First-principles data

MoReSe₄ in P6̄m2, pressure: 1 GPa by SCAN → density of states within about 0.2 eV of the Fermi level 0.478 states/eV per atom
TaRuO4 in Cmmm by LAK → calculated band gap 0.0 eV